First-principles data

r²SCAN+rVV10 gives trigonal SiTe2(0001) on a GaSe(0001) (P-6m2) substrate a shortest distance across of 4.03 Å and an interface dipole of -0.0289 eV. r2SCAN predicts that the manganese iron silicide Mn2Fe3Si (space group P4/nmm) has a work of adhesion to Zn(0001) by r2SCAN of 2.08 J/m². PBEsol predicts that the Ta-V-Cr compound Ta3V2Cr4 (space group Imma) has a volume of 13.8 Å³/atom. HSE06 gives Tl2Ge2O7 (space group Imma) an assured density-of-states mass of the electrons in HSE06 of 0.18 mₑ and a least vertical distance from the electrons' band to the next, near its edge, in HSE06, up to 5 eV of 2.52 eV. r²SCAN+rVV10 with HSE06 band edges predicts that the hexagonal TiB2(0001)/cubic ZnS(110) contact (remark: this method failed a lab check: a barrier's change between two metals on one substrate) has an electron barrier of 0.712 eV and a hole barrier of 2.69 eV. r²SCAN+rVV10 with HSE06 band edges predicts that SiO2(100) (P41212) on cubic Bi12SiO20(110) has a valence offset (film less substrate) of -1.90 eV and a conduction offset (film less substrate) of 2.29 eV. r²SCAN+rVV10 with HSE06 band edges predicts that 4H SiC(0001)B on hexagonal AlN(0001)A, fit 3 has a valence offset (film less substrate) of 1.06 eV and a conduction offset (film less substrate) of -1.44 eV. r2SCAN predicts that the yttrium protactinium carbide Y3Pa4C10 (space group I4/mmm) has a shear modulus of 73 GPa and a Young's modulus of 190 GPa. r²SCAN+rVV10 gives cubic ZnTe(110) on a rhombohedral RbSmS2(10-14) substrate a work of separation of 0.382 J/m², a shortest distance across of 2.35 Å and an interface dipole of 1.40 eV. r²SCAN+rVV10 predicts that orthorhombic SiSe2(100) on an orthorhombic K2SO4(100) substrate has a work of separation of 0.194 J/m², a shortest distance across of 3.11 Å and an interface dipole of 0.524 eV. r²SCAN+rVV10 gives cubic NdMg2(100) on a hexagonal AlN(10-10) substrate, fit 3 a shortest distance across of 2.12 Å and an interface dipole of -0.932 eV. r²SCAN+rVV10 predicts that the graphite/single-layer WSSe (Se side down) contact has a unrelaxed work of separation of 0.329 J/m², a spacing of 3.59 Å, a work function of the contact of 4.29 eV and a change of vacuum level on adding the sheet of 0.903 eV.